Calculated properties

At the PBEsol+D3(BJ) level, AuAlSeS (space group #8) shows an energy relative to the composition-weighted average of AuAlS2 and AuAlSe2 in their R-3m forms of 0.666 meV atom⁻¹.